Q: What does r²SCAN give for Rb₂Li₂SiO₄ (P1̄) (species: Li)?
A: The energy required to release solid lithium is 3.19 eV per Li atom and the first-stage gravimetric lithium release capacity is 2.8 %.

Task: estimate the r²SCAN result for Li₂SrCa₂O₄ (lithium strontium calcium oxide) (R3̄m) (species: Li).
Answer: energy required to release solid lithium 2.80 eV per Li atom and first-stage gravimetric lithium release capacity 5.7 %